r2SCAN+rVV10 run on otherwise H-passivated (110) surface of Si, band of the Si-H stretch of SiH bonded to three Si (2 modes per cell) at the reacting site after the step SbH3(g) → SbH2* + H* (at two bonded surface atoms (bare Si and bare Si)), cell area 1.3 nm² (remark: the product may have lower forms) finished: lowest harmonic frequency in the band = 2140 1/cm, highest harmonic frequency in the band = 2148 1/cm
r2SCAN+rVV10 run on amorphous SiO2 with 4.1 OH per nm², band of the O-H stretch of weakly hydrogen-bonded OH bonded to Si (2 modes per cell) at the reacting site before the step O-H* + O-HfCl3* → (O)2HfCl2* + HCl (earlier: HfCl4 binds at O-H and loses Cl as HCl), 1.5 nm² cell (remark: such values missed their lab check in r2SCAN+rVV10; one small patch, and a learned potential made the glass) finished: lowest harmonic frequency in the band = 3719 1/cm, highest harmonic frequency in the band = 3750 1/cm, harmonic frequency (E ⊥ surface) = 3733 1/cm, harmonic frequency ω as probed by a surface-parallel IR field = 3726 1/cm